Calculated properties

PBEsol predicts that Si: silicon with 1 B and 2 P added, and 2 Si removed, in charge state +1, structure 4b28d8 has an energy relative to the initial configuration of -0.28 eV.